Computed values

r²SCAN run on dilithium imide (space group No. 62) finished: ⟨q_Bader⟩(Li) = 0.86 e, ⟨q_Bader⟩(N) = -1.94 e, ⟨q_Bader⟩(H) = 0.21 e
r²SCAN run on Cu1 Sn3 Sr3 (space group No. 12) finished: ⟨q_Bader⟩(Sr) = 1.34 e, ⟨q_Bader⟩(Cu) = -0.47 e, ⟨q_Bader⟩(Sn) = -1.18 e